First-principles data

Calculations on the recoil ejection of CuO from the surface of clean Cu(111) surface after addition of 9.1 O/nm² (kick along the outward normal to the group CuO as a whole with ligands that it shared with its neighbours, which has 6 Cu-Cu, 1 Cu-O and 2 O-Cu bonds to the surface and whose Cu lies 0.75 Å below the highest atom, 0.66 nm² cell at 0 K, one trajectory after a recoil of 11.09 eV) with r2SCAN molecular dynamics (remark: may be off, as the trajectory didn't conserve energy well) yield a CuO height at 10.03 fs relative to its initial position of 0.510 Å, a CuO height at 21.1 fs relative to its initial position of 1.03 Å, a CuO height at 32.97 fs relative to its initial position of 1.52 Å, a CuO height at 48.4 fs relative to its initial position of 2.08 Å, a CuO height at 63.94 fs relative to its initial position of 2.55 Å and a CuO height at 81.58 fs relative to its initial position of 3.00 Å.